With DFT (r2SCAN), we obtain for a (100) slab of monoclinic CuCaP2O7 (space group P2_1/c) (top layer Ca, then O, from the bulk band edges) an electron affinity of 3.66 eV.
Calculations on a (011) slab of orthorhombic sodium tetraiodoaluminate (space group Pnma) (top layer I, then I and I, from the bulk band edges) with r2SCAN+rVV10 yield an ionization energy of 6.55 eV.